SiH3(NiPr2) adsorbed on TiN(111), with a full layer of O in the places of the next N, coverage 1.08 per nm², intact / rev-vdW-DF2 (remark: not checked against measurements; an idealized termination; at best metastable, as a reacted form is lower in r2SCAN+rVV10; a bond of the surface opens) / adsorption energy (negative if bound) -0.73 eV
gas-phase reaction Mo(C2Me2)(CO)5 → Mo(C2Me2)(CO)4 + CO, C2Me2: 2-butyne / a collision-limit estimate on ωB97M-V//PBE0-D3(BJ) (remark: not checked against measurements) / log10 k∞ (s⁻¹), upper bound, 200 °C 8.4 / log10 k∞ (s⁻¹), upper bound, 300 °C 10.0 / log10 k∞ (s⁻¹), upper bound, 400 °C 11.1